formula & space group & case & theory & remark & result \\
\hline
ScZrZn2 & - & thin (010)-oriented layer, about 14 Å thick ({110} on the underlying cubic axes) & r²SCAN & - & DOS within ~0.2 eV of EF 0.812 states/eV per atom \\
ordered Hf0.2Zr0.8Se2 & C2/m, No. 12 & 2D sheet, 2 layers & rVV10 & - & electron affinity 5.27 eV \\
CaNi2In2(001) surface & C2/m, No. 12 & 9.7 Å film & HSE06 & doubtful & DOS within ~0.2 eV of EF 0.473 states/eV per atom \\
LaRu2AlO6 & Pmn2_1, No. 31 & - & HSE06 & doubtful: it includes the strain energy of another functional's geometry & E_form -1.92 eV per atom \\
PtTeSe4 & P-1, No. 2 & 2D sheet, 3 layers & rVV10 & - & calculated energy gap 0.24 eV \\
Y3In2N5 & Immm, No. 71 & - & r²SCAN & - & calculated energy gap 1.26 eV \\
LaTeSe2O & P4/nmm, No. 129 & - & BLYP & - & DOS within ~0.2 eV of EF 0.157 states/eV per atom \\
Sc8C5 & C2/m, No. 12 & Hf dopant on a Sc site (site 2 of 3), 1 in 16 & PBEsol & - & DOS within ~0.4 eV of EF 0.665 states/eV per atom \\
CrPd4(110) surface & I4/m, No. 87 & 12.9 Å film & HSE06 & not the ground state & net spin moment 0.74 μB per atom \\
Pt5Al(110) surface & P4/mmm, No. 123 & 9.8 Å film & LDA+SOC & - & DOS within ~0.2 eV of EF 1.079 states/eV per atom \\
Zr2TaSi2 & P4/mbm & - & PET-OMat-S (machine-learned potential) & - & arithmetic mean of the Voigt and Reuss shear moduli 95.63 GPa; polycrystalline Young's modulus (Hill) 237.4 GPa; elastic stiffness constant C11 292.6 GPa; elastic stiffness constant C12 93.29 GPa; elastic stiffness constant C13 98.10 GPa; elastic stiffness constant C33 222.5 GPa \\
SnWMoS6 & - & 2D sheet & LAK & - & electron affinity 5.41 eV \\
MgAu3Zn4(010) surface & C2/m, No. 12 & 9.1 Å film & PBEsol & - & specific surface energy 1.23 J/m² \\
RhPt3 & I4/mmm & - & LDA & - & DOS within ~0.2 eV of EF 1.871 states/eV per atom; Fermi velocity averaged over the Fermi surface 3.543 10⁵ m/s \\
α-tin & - & Li at a substitutional site, 1 in 32 & PBEsol & - & DOS within ~0.4 eV of EF 0.291 states/eV per atom \\
PuRu2Si2 & I4/mmm, No. 139 & Sc dopant on a Pu site, 1 in 5 & PBEsol & - & a-axis length 4.097 angstrom; lattice parameter c 9.593 angstrom; mean dopant-site bond length (CN = 16) 3.141 angstrom; per-atom volume change ΔV/V0 -1.066 % \\
Nb2Mo(100) surface & I4/mmm, No. 139 & 8.0 Å film & r²SCAN & - & average nearest-neighbor distance ⟨dNN⟩ 2.666 angstrom; separation of the film's two opposite outermost atomic planes 6.282 angstrom; smallest interatomic separation 2.614 angstrom \\
FeCo2Pt3Ni2 & P4mm, No. 99 & - & SevenNet-0 (machine-learned potential) & - & cell volume per atom 12.8 Å³ per atom \\
CdSbI & P2_1/m, No. 11 & 2D sheet, 1 layer & rVV10 & - & cleavage energy 0.27 J/m² \\
CaYAuAg & F-43m, No. 216 & - & HSE06 & - & DOS within ~0.2 eV of EF 0.591 states/eV per atom; Fermi velocity averaged over the Fermi surface 7.056 10⁵ m/s \\
Ag2AsSe3(100) surface & Imm2, No. 44 & 9.1 Å film & r²SCAN & - & specific surface energy 0.17 J/m² \\
La2RhNiB2N2 & P-4m2 & neutral N vacancy, 32-atom cell & LDA & - & DOS within ~0.4 eV of EF 0.350 states/eV per atom \\
ordered Si0.5Ge0.125Sn0.375 & P3m1, No. 156 & neutral Ge-on-Si antisite (site 3 of 4), 32-atom cell, from the pure elements & revTPSS & doubtful: it includes the strain energy of another functional's geometry & formation energy -0.13 eV \\
Mg6CdZnO8 & C2/m, No. 12 & neutral F in an interstitial position, 32-atom cell & LDA & - & total spin moment ms of the cell 1 μ_B; max. atomic spin moment ms 0.445 μ_B \\